Simulation summary

According to PBEsol, B1 C1 Tc8 (P-6m2, #187) has a mass per unit volume of 10.78 g cm⁻³, a signed distance to the hull of all other phases (positive above) of 77 meV/atom and an electronic DOS g(E_F) of 0.70 per eV per atom.